Simulation summary

- Ni4Zn (I4/m), (100) surface, 8.3 Å film: optPBE-vdW electronic density of states near the Fermi level (within about 0.2 eV) 1.416 states/eV per atom, electron spin polarization in an energy window around EF -63.50 %, largest on-site spin moment 0.633 μB